formula	system	method	nitrogen–hydrogen bond length for the most positive hydrogen [Å]	vibrational zero-point energy [kJ/mol]
aqueous CH4N2S	singlet; ligand, in any protonation state: thiourea	B3LYP-D4/C-PCM with no outer waters	1.014	157.9